Calculated properties

| formula | space group | case | functional | remark | workfunction [eV] | experiment |
|---|---|---|---|---|---|---|
| orthorhombic ordered TaAs0.5P0.5 (0 1 0) surface | No. 44 | 5.1 Å slab | GGA-PBEsol | - | 4.59 | - |
| C54-TiSi2 (0 1 0) surface | - | 10.2 Å slab | GGA-PBE | - | 4.61 | TiSi2 (Fddd): work function = 3.95 eV |
| trigonal NbTa2C3 (10-10) surface | No. 164 | 8.2 Å slab | GGA-PBEsol | - | 4.28 | - |
| rock-salt InAs | Fm-3m | (001) surface, 16.9 Å film | rSCAN | - | 4.69 | InAs (phase not stated): work function = 4.5 eV (2e+17 carriers per cm³, 4 K, electron field emission) |
| tetragonal Cu2Ru (0 0 1) surface | No. 139 | 5.8 Å slab | GGA-PBE | - | 4.65 | - |
| trigonal ordered Sn0.5Si1.5Ge3Pb (10-10) surface | No. 157 | 6.2 Å slab | GGA-PBEsol | - | 4.07 | - |
| monoclinic Al5Cu4Ni (0 1 0) surface | No. 8 | 4.1 Å slab | r2SCAN meta-GGA | - | 4.61 | - |
| monoclinic Ta2PdS2Se4 | No. 8 | two-dimensional (2D) nanosheet, 2-layer slab | GGA-PBEsol | doubtful | 5.51 | - |
| tetragonal AlLiSi (0 0 1) surface | No. 129 | 13.2 Å slab | r2SCAN+D3(BJ) | - | 3.13 | - |
| SnTiS2Se2 | - | Bi dopant on a Sn site (BiSn) in a sheet, x_Bi = 25% | DFT-LDA | - | 6.17 | - |
| cubic NiCo (0 0 1) surface | No. 227 | 3.5 Å slab | GGA-PBEsol | - | 4.88 | - |
| trigonal Al3Pt2 (10-10) surface | No. 164 | 14.6 Å slab | DFT-LDA | - | 4.61 | - |
| orthorhombic RhGe (0 0 1) surface | No. 62 | 12.9 Å slab | GGA-PBEsol | - | 4.63 | - |
| L11 CuPt (11-20) surface | No. 166 | 8.2 Å slab | GGA-PBE | - | 4.92 | - |
| rhombohedral CrLiSSe (11-20) surface | No. 160 | 7.2 Å slab | AM05 | - | 4.55 | - |
| rock salt SnAs (0 0 1) surface | No. 225 | 17.1 Å slab | RPBE+D3 | - | 4.18 | - |
| NdO | Fm-3m | (001) surface, 5.0 Å film | GGA-PBE | - | 2.42 | - |
| CsCl-type RhFe (1 1 0) surface | - | 8.4 Å slab | GGA-PBEsol | - | 4.95 | - |
| FeNi | - | (101)-oriented film, around 10 Å thick, {111} surface in the parent cubic setting | GGA-PBEsol | - | 5.09 | - |
| dhcp Al (0001) surface | No. 194 | 4.7 Å slab | PW91 | - | 4.19 | Al (Fm-3m): work function = 4.2 eV (approximate) |
| rhombohedral FeMgO2 (11-20) surface | No. 166 | 5.9 Å slab | GGA-PBEsol | - | 3.27 | - |
| monoclinic V2Nb2CN3 (0 1 0) surface | No. 8 | 4.6 Å slab | GGA-PBE | - | 3.95 | - |
| orthorhombic AlNi2As (1 0 0) surface | No. 31 | 5.3 Å slab | GGA-PBE | - | 4.70 | - |
| orthorhombic As | No. 64 | two-dimensional (2D) nanosheet, 2-layer slab | PBE+D3(BJ) | doubtful | 4.11 | As (R-3m): work function = 3.75 eV (photoelectric) |